Simulation summary

At the r²SCAN level, BaIn2Mo2O8 (R-3m) shows a ρ_calc of 4.39 g/cc and a cohesive energy per atom of 5.26 eV per atom.